First-principles data

| crystal | system | theory | result |
|---|---|---|---|
| NH2/C49-TiSi2(021) (Si-terminated, a < c < b) | - | rev-vdW-DF2 | nearest surface Si distance from adsorbate N 1.81 Å; nearest surface Ti distance from adsorbate N 2.23 Å; N-H bond length of the adsorbed species 1.02 Å |
| Zr(NMe2)4 adsorbed on bare CoSi2(111), ending in a Si-Co-Si trilayer | non-dissociative adsorption, θ = 0.91 nm⁻² | vdW-DF2 | minimum N-Si distance between adsorbate N and surface Si 1.91 Å |